First-principles data

Compound  Symmetry  Theory  Cell volume per atom [Å³ per atom]
monoclinic Zn2Ta2O7  #12  MACE-MPA-0 (machine-learned potential)  14.1